Relaxed structures from a DFT study of the aqueous cleavage of the Si-O bond of SiH(SiH3)2-OH (a cluster model of silicon) by F⁻; 3 further explicit waters

They can include metastable forms and fragments. Learned potentials proposed many of the starting structures.

The reactants' complex (1 F, 14 H, 4 O and 3 Si atoms, charge -1, singlet), relaxed in B3LYP-D4 in a continuum of water:
22
pbc="F F F"
Si -0.194 0.828 -2.992
Si 0.068 1.459 -0.738
Si 2.012 0.459 0.141
O -1.271 1.108 0.178
F -1.613 -1.32 0.689
O -0.756 1.47 2.973
O -0.494 -2.942 -1.024
O -0.291 -1.304 2.927
H -0.279 -0.653 -3.128
H 0.976 1.294 -3.786
H -1.427 1.413 -3.586
H 0.231 2.938 -0.692
H 2.311 0.946 1.514
H 1.867 -1.02 0.195
H 3.177 0.777 -0.731
H -1.448 0.121 0.362
H -0.998 1.522 2.027
H -0.527 0.519 3.079
H -0.92 -2.306 -0.387
H -0.277 -2.404 -1.799
H 0.627 -1.534 2.721
H -0.776 -1.37 2.057

The products' complex (1 F, 14 H, 4 O and 3 Si atoms, charge -1, singlet), relaxed in B3LYP-D4 in a continuum of water:
22
pbc="F F F"
Si -2.349 -1.681 -0.372
Si -1.718 0.577 -0.266
Si -1.512 1.482 1.89
O 0.339 -0.648 0.61
F -3.015 1.397 -0.937
O 3.17 0.484 -1.817
O 1.547 -1.601 -1.855
O 2.391 0.996 0.516
H -1.545 -2.421 -1.379
H -3.784 -1.809 -0.747
H -2.161 -2.333 0.951
H -0.623 0.954 -1.188
H -2.618 2.438 2.178
H -1.564 0.403 2.911
H -0.226 2.211 2.043
H 0.341 -1.128 1.452
H 1.05 -1.455 -1.028
H 4.108 0.245 -1.797
H 2.751 0.817 -0.466
H 2.203 -0.831 -1.871
H 2.093 1.918 0.529
H 1.121 -0.013 0.644

An intermediate (1 F, 14 H, 4 O and 3 Si atoms, charge -1, singlet), relaxed in B3LYP-D4 in a continuum of water:
22
pbc="F F F"
Si -1.74 -0.754 -0.353
Si -0.087 0.908 -0.129
Si -0.843 3.134 -0.107
O 0.57 0.847 -1.802
F -0.626 0.896 1.729
O 0.65 -1.168 2.808
O 1.645 -1.625 -1.935
O 1.766 -2.693 0.685
H -1.473 -1.946 0.501
H -1.905 -1.257 -1.749
H -3.074 -0.232 0.067
H 1.263 0.593 0.4
H -0.821 3.792 -1.447
H -0.013 3.985 0.796
H -2.244 3.231 0.395
H -0.075 1.005 -2.507
H 0.141 -0.395 2.458
H -0.014 -1.731 3.232
H 2.559 -1.552 -2.246
H 1.286 -0.697 -1.965
H 1.354 -2.099 1.35
H 1.679 -2.242 -0.183
